Calculated properties

Q: What does DFT-HSE06 give for a Ni-for-Al substitution (NiAl) in wurtzite aluminum nitride (charge -2, spin 1/2, about Cs symmetry, nucleus: Al with 4 N at 1.83 to 1.91 Å, 3.1 Å from the atom with the most spin, mean of 2 alike)?
A: The quadrupole coupling eQVzz/h of ²⁷Al is -5.50 MHz, the field-gradient asymmetry η is 0.09, the net spin on the atom (in its Voronoi cell) is 0.003 electrons and the net d spin on the atom (in its PAW sphere) is 0.001 electrons.

Q: What does r²SCAN on HSE06 geometries give for a pair made of a Cl-for-O substitution and a Cl-for-O substitution (ClO–ClO) in α-alumina (charge +1, spin 1/2, about C1 symmetry, nucleus: Al with 3 O at 1.78 to 1.80 Å, part of the defect and with the most spin) (remark: this charge is never the stable one)?
A: The quadrupole coupling eQVzz/h of ²⁷Al is 4.28 MHz and the net spin on the atom (in its Voronoi cell) is 0.385 electrons.